Computed values

1. Rb$_3$SeS$_2$ (P31m): r2SCAN+rVV10 density 3.14 g/cm³, energy above competing phases 10 meV/atom, cohesive energy 2.99 eV/atom